At the transition-state theory on optB88-vdW//r2SCAN+rVV10 level, the reaction EtI → C2H4* + I* + H* (in which further bonds part too; EtI = iodoethane) on bare W(110) slab (1.13 nm² cell, gas at 10 Pa) (remark: r2SCAN+rVV10 missed its lab check on sticking probabilities; a structure isn't fully relaxed; other bonds change too) shows a log10 of the site-normalized net reaction rate in s⁻¹ at 150 °C, with competing channels neglected of 4.3, a log10 of the site-normalized net reaction rate in s⁻¹ at 250 °C, with competing channels neglected of 4.3, a log10 of the site-normalized net reaction rate in s⁻¹ at 350 °C, with competing channels neglected of 4.2 and a log10 of the site-normalized net reaction rate in s⁻¹ at 450 °C, with competing channels neglected of 4.2.

According to transition-state theory on ωB97M-V//r2SCAN+rVV10, the reaction [C2H3O2]* + MoO2Cl2 → Cl* + [C2H3O2]MoO2Cl at a full inhibitor layer of acetic acid (bound by AcOH + NH2* → C2H3O2* + NH3; 4.3 per nm²) on a-Si3N4 with an areal density of 4.3 per nm² for NH2 and 4.3 per nm² for NH (1.16 nm² cell, gas at 10 Pa) (remark: not checked against measurements; from a constrained structure, not a true saddle; its edge-sharing tetrahedra may be unusually reactive; one patch of a glass that a learned potential made; the slab has a lower form; with estimated vibrations) has a log10 of the site-normalized net reaction rate in s⁻¹ at 250 °C, with competing channels neglected of -7.9, a log10 of the site-normalized net reaction rate in s⁻¹ at 400 °C, with competing channels neglected of -6.2 and a log10 of the site-normalized net reaction rate in s⁻¹ at 550 °C, with competing channels neglected of -5.0.

According to transition-state theory on r2SCAN+rVV10, the reaction OH* + APTES → C9H22NO3Si* + H2O (APTES = (3-aminopropyl)triethoxysilane) on a-SiO2 (4.1 OH/nm²) (1.45 nm² cell, gas at 10 Pa) (remark: this method missed its lab check on sticking probabilities; a lower path may exist; one patch of a glass that a learned potential made; the slab has a lower form; with estimated vibrations) has a log10 of the site-normalized net reaction rate in s⁻¹ at 150 °C, with competing channels neglected of -6.9, a log10 of the site-normalized net reaction rate in s⁻¹ at 250 °C, with competing channels neglected of -4.6, a log10 of the site-normalized net reaction rate in s⁻¹ at 350 °C, with competing channels neglected of -4.6 and a log10 of the site-normalized net reaction rate in s⁻¹ at 450 °C, with competing channels neglected of -4.6.

According to transition-state theory on ωB97M-V//r2SCAN+rVV10, the reaction O-H* + HfCp(NMe2)3 → O-Hf(C5H5)(NMe2)2* + HNMe2 (HfCp(NMe2)3 = (cyclopentadienyl)tris(dimethylamido)hafnium) at a full inhibitor layer of hexanethiol (bound by HexSH + OH* → C6H13S* + H2O; 4.2 per nm²), less one molecule per cell, on a-HfO2 (6.7 OH/nm²) (1.19 nm² cell, gas at 10 Pa) (remark: not checked against measurements; a surface atom is drawn up, over an unknown barrier; an unconfirmed saddle; one patch of a glass that a learned potential made; with estimated vibrations) has a log10 of the site-normalized net reaction rate in s⁻¹ at 150 °C, with competing channels neglected of -18.6, a log10 of the site-normalized net reaction rate in s⁻¹ at 250 °C, with competing channels neglected of -16.4 and a log10 of the site-normalized net reaction rate in s⁻¹ at 350 °C, with competing channels neglected of -14.9.

At the transition-state theory on r2SCAN+rVV10 level, the reaction HfCp(NMe2)3 → Hf(C5H5)(NMe2)2* + NMe2* (HfCp(NMe2)3 = (cyclopentadienyl)tris(dimethylamido)hafnium) at a full inhibitor layer of 3-hexyne (bound by hexyne → C6H9* + ½ H2; 3.2 per nm²) on bare Ru(0001) (1.57 nm² cell, gas at 10 Pa) (remark: not checked against measurements; from a constrained structure, not a true saddle; the final products' energy is unknown; the inhibitors move aside, over an unknown barrier; with estimated vibrations) shows a log10 of the site-normalized net reaction rate in s⁻¹ at 150 °C, with competing channels neglected of -38.8, a log10 of the site-normalized net reaction rate in s⁻¹ at 250 °C, with competing channels neglected of -32.7 and a log10 of the site-normalized net reaction rate in s⁻¹ at 350 °C, with competing channels neglected of -28.5.

According to transition-state theory on HSE06-D3(BJ)//r2SCAN+rVV10, the reaction C3H7Cl2Si* + H* → C3H8 + Cl2Si* at a full inhibitor layer of trichloro(propyl)silane (bound by Si(nPr)Cl3 + H* → SiC3H7Cl2* + HCl; 2.7 per nm²) on amorphous Al2O3 with 7.2 OH per nm² (1.11 nm² cell) (remark: r2SCAN+rVV10 missed its lab check on layers' densities and losses; a lower path may exist; one patch of a glass that a learned potential made; the loss may only thin the layer; the saddle may be that of another motion; the slab has a lower form; with estimated vibrations) has a log10 of the site-normalized net reaction rate in s⁻¹ at 150 °C, with competing channels neglected of -16.4, a log10 of the site-normalized net reaction rate in s⁻¹ at 250 °C, with competing channels neglected of -10.9, a log10 of the site-normalized net reaction rate in s⁻¹ at 350 °C, with competing channels neglected of -7.2 and a log10 of the site-normalized net reaction rate in s⁻¹ at 450 °C, with competing channels neglected of -4.5.

According to transition-state theory on optB88-vdW//r2SCAN+rVV10, the reaction MoCl5 → MoCl4* + Cl* at a full inhibitor layer of hexanethiol (bound by HexSH → C6H13* + S* + ½ H2; 2.6 per nm²) on bare Mo(110) slab (1.54 nm² cell, gas at 10 Pa) (remark: not checked against measurements; an upper limit; its electronic state is in doubt; other bonds change too; the adsorbed precursor is ionized, so this holds only at about one per cell; the inhibitors move aside, over an unknown barrier; with estimated vibrations) has a log10 of the site-normalized net reaction rate in s⁻¹ at 250 °C, with competing channels neglected of 4.1, a log10 of the site-normalized net reaction rate in s⁻¹ at 400 °C, with competing channels neglected of 4.1 and a log10 of the site-normalized net reaction rate in s⁻¹ at 550 °C, with competing channels neglected of 2.3.